DFT results

Sc2Ni9Cu in P4/mmm
functional: r2SCAN
V/N: 12 Å^3/atom

C15H14BrNO4 in P1
functional: r²SCAN+rVV10
number of electrons in occupied 2p states per C atom: 2.7
normalized first moment of the occupied C 2p projected density of states about the VBM: -4.82 eV
number of electrons in occupied 1s states per H atom: 0.7
normalized first moment of the occupied H 1s projected density of states about the VBM: -5.25 eV
number of electrons in occupied 2p states per O atom: 4.5
normalized first moment of the occupied O 2p projected density of states about the VBM: -3.83 eV

Hf2AuZn2 in P4/mbm
functional: r2SCAN
spectral reflectance R(λ) at 450 nm: 47 %
spectral reflectance R(λ) at 550 nm: 50 %
spectral reflectance R(λ) at 633 nm: 48 %
spectral reflectance R(λ) at 650 nm: 49 %

Mn4Ni15Zn in P4/mmm
functional: r2SCAN
magnetic moment at the Zn site: -0.04 Bohr magnetons

Y2PtCuGa4 in Amm2
functional: r2SCAN
remark: metallic, and in good metals electrons carry most of the heat
bulk modulus divided by modulus of rigidity: 1.68
longitudinal wave velocity: 4.82 km/s
S-wave velocity VS: 2.78 km/s
mean sound speed: 3.08 km/s
Debye temperature (ΘD): 351 K
theoretical minimum κL: 0.84 W m⁻¹ K⁻¹

HfGeTe4 in Cmc21
functional: r²SCAN+rVV10
effective mass of electrons: 0.41 m_e

Rb2VOF5 in I4mm
functional: r2SCAN
effective mass of electrons: 23.00 m_e

Ba4MgPu3O12 in C2/m
functional: r2SCAN
nearest-neighbour bond length d(Pu–O): 2.08 Å
nearest-neighbour bond length d(Mg–O): 2.15 Å
nearest-neighbour bond length d(Ba–O): 2.74 Å